First-principles data

* a-GeO₂, reaction Ge-O + H2O → Ge-OH + H-O of one molecule with one Ge-O bond, at one 1.75 Å bond picked as typical, with the attacked Ge bonded to 4 O, and the leaving O to 2 Ge at an angle of 132° to the bond: rev-vdW-DF2 on r2SCAN+rVV10 geometries (remark: not checked against measurements; a learned potential made the glass; other bonds change too) energy of the molecule beside the bond before it reacts (relative to the free gas and the empty glass) -0.53 eV
* hydrogenated amorphous silicon carbonitride (SiCN:H) with 39% H (modelled as Si36N22C28H54), reaction Si-N + H2 → Si-H + H-N of one molecule with one Si-N bond, at one 1.73 Å bond picked as typical, with the attacked Si bonded to 2 N and 2 C, and the leaving N to 1 H and 2 Si at angles of 121° and 123° to the bond: rev-vdW-DF2 on r2SCAN+rVV10 geometries (remark: not checked against measurements; the glass is a bond-switching model) energy of the molecule beside the bond before it reacts (relative to the free gas and the empty glass) -0.04 eV
* amorphous SiBCN with 8% H (modelled as Si28B24N54C8H10), reaction Si-N + H2 → Si-H + H-N of one molecule with one Si-N bond, at one 1.77 Å bond picked as typical, with the attacked Si bonded to 4 N, and the leaving N to 1 B and 2 Si at angles of 110° and 130° to the bond: PBE0-D3(BJ) on r2SCAN+rVV10 geometries (remark: not checked against measurements; the glass is a bond-switching model; this glass's gap and easiest reactions may be those of defects) energy of the molecule beside the bond before it reacts (relative to the free gas and the empty glass) -0.20 eV
* amorphous Hf2Si2O5N2, reaction Si-O + HF → Si-F + H-O of one molecule with one Si-O bond, at one 1.59 Å bond picked as typical, with the attacked Si bonded to 2 O and 2 N, and the leaving O to 1 Si and 1 Hf at an angle of 171° to the bond: rev-vdW-DF2 on r2SCAN+rVV10 geometries (remark: not checked against measurements; a learned potential made the glass; other bonds change too; the search is unsure in glasses with a metal) energy of the molecule beside the bond before it reacts (relative to the free gas and the empty glass) -0.79 eV
* amorphous Si₄₀O₄₀N₁₈C₁₀H₁₄ cell representing SiOCN with 11 at.% H, reaction Si-C + NH3 → Si-NH2 + H-C of one molecule with one Si-C bond, at one 1.88 Å bond picked as typical, with the attacked Si bonded to 2 O, 1 N and 1 C, and the leaving C to 2 H and 2 Si at angles of 106°, 106° and 129° to the bond: r2SCAN on r2SCAN+rVV10 geometries (remark: not checked against measurements; the glass is a bond-switching model) energy of the molecule beside the bond before it reacts (relative to the free gas and the empty glass) 0.22 eV
* a-GeS₂, reaction S-S + HF → S-F + H-S of one molecule with one S-S bond, at one 2.02 Å bond picked for a low product and as typical, with the attacked S bonded to 1 S and 1 Ge, and the leaving S to 1 S and 1 Ge at an angle of 105° to the bond: PBE0-D3(BJ) on r2SCAN+rVV10 geometries (remark: not checked against measurements; a learned potential made the glass) energy of the molecule beside the bond before it reacts (relative to the free gas and the empty glass) -0.31 eV
* amorphous hydrogenated silicon carbide (a-SiC:H) containing 42 at.% hydrogen (Si₄₀C₄₄H₆₀ model), reaction Si-H + H2 → Si-H + H2 of one molecule with one Si-H bond, at one 1.48 Å bond picked as typical, with the attacked Si bonded to H at 1.48, C at 1.84, C at 1.88 and C at 1.95 Å, and the leaving H to 1 Si: PBE0-D3(BJ) on r2SCAN+rVV10 geometries (remark: not checked against measurements; the glass is a bond-switching model) energy of the molecule beside the bond before it reacts (relative to the free gas and the empty glass) 0.02 eV
* a-Y₂Si₂O₇, reaction Y-O + H2O → Y-OH + H-O of one molecule with one Y-O bond, at one 2.37 Å bond picked as typical, with the attacked Y bonded to 7 O, and the leaving O to 1 Si and 2 Y at angles of 87° and 129° to the bond: r2SCAN+rVV10 (remark: not checked against measurements; a learned potential made the glass; other bonds change too; the search is unsure in glasses with a metal) energy of the molecule beside the bond before it reacts (relative to the free gas and the empty glass) 0.78 eV